{"compound": "tetragonal intermetallic NiRu", "space_group": "P4/mmm, No. 123", "method": "PBEsol", "elastic Debye temperature [K]": 503.4}
{"compound": "tetragonal Ge₃C", "space_group": "P-4m2, No. 115", "method": "PBE", "elastic Debye temperature [K]": 428.9}
{"compound": "trigonal intermetallic Ru₂RhAg", "space_group": "P3m1, No. 156", "method": "r2SCAN", "elastic Debye temperature [K]": 390.4}
{"compound": "VB2", "space_group": "P6/mmm", "system": "on the lattice of TaB2", "method": "r2SCAN", "elastic Debye temperature [K]": 902.4, "lab value": "unstrained VB2 (P6/mmm): Debye temperature 880 K"}
{"compound": "cubic ordered KI₀.₇₅Cl₀.₂₅", "space_group": "Pm-3m, No. 221", "method": "PET-OMAD-S (machine-learned potential)", "elastic Debye temperature [K]": 143.1}
{"compound": "AlB2-type zirconium boride", "space_group": "P6/mmm, No. 191", "method": "PBEsol", "elastic Debye temperature [K]": 942.1, "lab value": "Debye temperature 585 K"}
{"compound": "KYS2", "space_group": "R-3m", "system": "+0.75% biaxial strain in the (0001) plane", "method": "PBEsol", "elastic Debye temperature [K]": 344.7}
{"compound": "trigonal ordered Mg₀.₅Zn₀.₅Se", "space_group": "P3m1, No. 156", "method": "PBEsol", "elastic Debye temperature [K]": 244.4}